Computed values

La on Hf's site in a stack of monoclinic HfO2(001) between Ti3AlC(001) electrodes (5.3 Å from the electrode's outer plane at interface 1, in the monoclinic HfO2, at a site bonded to 7 O, 7.5×10¹³ per cm²) was studied in LAK (remark: one site in one model), where its defect charge state with E_F aligned to the electrode Fermi level equals -1 e, its number of electrons the electrode gains from the defect, from Bader analysis equals -0.24 and its Bader charge of the La atom equals 2.17 e.

Within ωB97M-V/SMD//B3LYP-D4 with 12 explicit outer waters, the aqueous equilibrium [Ni(HSO4)(H2O)5]⁺ ⇌ [Ni(SO4)(H2O)5] + H⁺ (ligand, in any protonation state: sulfate) (remark: this method missed its lab check; the method's mean absolute error on like measurements is 1.6 log units) is found to have an ionisation constant pKa at 25 °C of -3.2 and a ΔG° of reaction at 25 °C of -18.0 kJ mol⁻¹.

the potassium–zinc neutral-atom pair in isolation (lowest-lying state found, central collision (b = 0), energy in the centre-of-mass frame) was studied in scalar-relativistic PBE0 (remark: not checked against measurements), where its classical turning point at 1 eV equals 2.481 Å, its classical turning point at 3 eV equals 2.068 Å, its classical turning point at 10 eV equals 1.600 Å, its classical turning point at 30 eV equals 1.270 Å, its classical turning point at 100 eV equals 0.962 Å and its classical turning point at 300 eV equals 0.717 Å.

The reaction ScBr* + F* + SiBr4(g) → ScBr2* + SiFBr3(g) at a top Sc atom (originally bonded to 5 F) on ScF3(100) at its fivefold site (surface area of 1.62 nm² per cell) was studied in ωB97M-V//r2SCAN+rVV10 (remark: not checked against measurements; a state may be metastable), where its energy change on ligand uptake equals -0.51 eV.

An N atom (bonded to 2 C and Si; accepting an H bond from O) of intact adsorbed SiH3(NiPr2) on hydroxylated monoclinic HfO2 (-111) facet with 2.3 terminal OH and 2.3 μ-OH groups per nm² (adsorbed at a surface density of 0.76 × 10¹⁴ per cm²) was studied in PBEsol ΔSCF on r2SCAN+rVV10 geometries (remark: not checked against measurements), where its chemical shift of the nitrogen 1s binding energy relative to nitrogen bound to 2 C and Si in SiH3(NiPr2) vapour equals -0.67 eV.

Within r2SCAN+rVV10, an m-Hf0.5Zr0.5O2 (100) slab in vacuum (P21/c, 12 cation layers) (Hf and Zr alternating from plane to plane, clean and uncapped) (remark: the same calculation in HSE06 missed its lab check; the k-mesh can miss a band edge) is found to have a mean bulk-based ionization potential (IP) of the top and bottom surfaces of 7.81 eV.

Within rev-vdW-DF2, atomic H adlayer on Al-terminated Al3Ta(110) (in-plane cell area 1.4 nm²) (remark: not checked against measurements; lies above a mixture of thinner and denser layers in rev-vdW-DF2) is found to have a mean formation energy per adsorbate at 4.3 per nm², against H2(g) of -0.11 eV.

The initial uptake of MoCl5 after the inhibitor aniline (100 Pa; a full layer wherever it stays) on pristine W(110) compared with an amorphous Si3N4 surface carrying 4.3 NH2 and 4.3 NH groups per nm² (10 Pa precursor partial pressure) was studied in transition-state theory on r2SCAN+rVV10 (no better than guessing on published processes) (remark: this method missed its lab check on sticking probabilities; first steps on ideal surfaces, not a film's selectivity; one patch of a glass that a learned potential made; the slab has a lower form; this approach missed its lab check on selectivity; uptake on Si3N4 may be too high; uptake on W(110) may be too high), where its log10 of the uptake selectivity for W(110) over Si3N4 (ratio of rates) at 250 °C equals 0.0, its log10 of the uptake selectivity for W(110) over Si3N4 (ratio of rates) at 400 °C equals 0.1 and its log10 of the uptake selectivity for W(110) over Si3N4 (ratio of rates) at 550 °C equals 0.5.

An O atom (bonded to 1 In, 1 Ga and 1 Zn; to 1 In, 2 Ga and 1 Zn without the defect; 2.63 Å from the defect) at an O vacancy holding one H (charge +1; as H on metal; the missing O was bonded to 1 In, 1 Ga and 1 Zn; nearest metals Zn at 2.0 Å, Ga at 2.0 Å, In at 2.5 Å, Ga at 2.7 Å and Ga at 3.1 Å) in non-crystalline InGaZnO4 was studied in r²SCAN (remark: such values missed their lab check; a learned potential made the glass; the sign means little, as η is near 1), where its C_Q(¹⁷O) equals -3.53 MHz and its EFG asymmetry parameter η equals 0.92.

Within rev-vdW-DF2, CH2NCH* on Ni/Si-terminated NiSi(111) is found to have a minimum adsorbate–surface C–Si distance of 1.96 Å, a minimum adsorbate–surface C–Ni distance of 1.97 Å, a minimum adsorbate–surface N–Si distance of 1.78 Å, a d_max(C-H) within the adsorbate of 1.11 Å and a d_max(C-N) within the adsorbate of 1.46 Å.

A F_O center in rutile (O2Ti) (charge 0, spin 1/2, about Cs symmetry, nucleus: Ti with 6 O at 1.88 to 2.01 Å, 2.84 Å from the atom with the most spin) was studied in HSE06 (remark: hardly checked against measurements for such a metal; much of the isotropic part may be the PAW potential's error; the orbital term is left out, and may be large), where its ⁴⁷Ti isotropic hyperfine coupling constant equals 1.83 MHz.

Pt(MeCp)Me3 adsorbed on hydroxylated α-Al2O3(0001), with 15.3 bridging OH per nm² (not dissociated, surface concentration 0.73E14 cm-2) was studied in r2SCAN+rVV10, where its Bader charge on the adsorbate (net, positive for electron loss) equals 0.00 e and its shift in the local vacuum level above the surface upon adsorption equals 0.03 eV.